Simulation summary

* Σ51 (117)[1-10] symmetric tilt grain boundary in bcc W: GGA-PBEsol (remark: the same calculation in r2SCAN missed its lab check) grain boundary energy 2.597 J/m²
* asymmetric 27.8° grain boundary (2 -8 7)/(-10 4 1) (Σ13) in L12 Al3Sc: r²SCAN (remark: not checked against measurements) grain boundary energy 1.06 J/m²
* the (22-41)[1-100] symmetric tilt grain boundary in AlB2-type TiB2: r²SCAN (remark: not checked against measurements) grain boundary energy 2.776 J/m², excess volume per area 0.17 Å
* Σ51 (117)[1-10] symmetric tilt grain boundary in rock-salt TiN: r²SCAN (remark: not checked against measurements) grain boundary energy 2.409 J/m², excess volume per area 1.14 Å
* the Σ3 (112)[1-10] symmetric tilt grain boundary in fcc Al: r²SCAN (remark: this method missed its lab check) grain boundary energy 0.508 J/m², excess volume per area 0.34 Å
* the (32-52) twin boundary in WC-type TaN: r²SCAN (remark: not checked against measurements) grain boundary energy 2.850 J/m², excess volume per area 0.41 Å
* the Σ3 (552)/(112)[1-10] asymmetric tilt grain boundary in bcc Mo: GGA-PBEsol (remark: the same calculation in r2SCAN missed its lab check) grain boundary energy 1.894 J/m²
* the Σ17 (530)[001] symmetric tilt grain boundary in CsCl-type IrAl: GGA-PBEsol (remark: not checked against measurements) grain boundary energy 1.461 J/m²
* the asymmetric 45° grain boundary (-3 0 -1)/(5 -3 4) in C11b WSi2: r²SCAN (remark: not checked against measurements) grain boundary energy 2.02 J/m²
* asymmetric 43.2° grain boundary (5 -8 4)/(-10 -2 1) (Σ35) in L12 Ni3Si: GGA-PBEsol (remark: not checked against measurements; may depend on the cell's size) grain boundary energy 1.58 J/m²
* Σ83 (119)[1-10] symmetric tilt grain boundary in rock-salt TaC: GGA-PBEsol (remark: not checked against measurements) grain boundary energy 2.152 J/m²
* (321) twin boundary in MoSi2 with the C11b structure: RPBE (remark: not checked against measurements) grain boundary energy 1.410 J/m²
* asymmetric Σ3 [1-10] tilt boundary in NaCl-type MgO with (77-5) of one grain facing (-1 -1 11) of the other: HSE (remark: not checked against measurements; a lower structure may exist) grain boundary energy 2.477 J/m²
* the Σ59 (7-13)[11-2] symmetric tilt grain boundary in rock-salt TiC: GGA-PBEsol (remark: not checked against measurements) grain boundary energy 2.382 J/m²
* (-201) twin interface in monoclinic ZrO2: r²SCAN (remark: not checked against measurements) grain boundary energy 1.466 J/m², excess volume per area 0.55 Å
* asymmetric 61.9° grain boundary (1 -5 5)/(-7 -1 1) (Σ17) in fcc Au: r²SCAN (remark: not checked against measurements) grain boundary energy 0.28 J/m²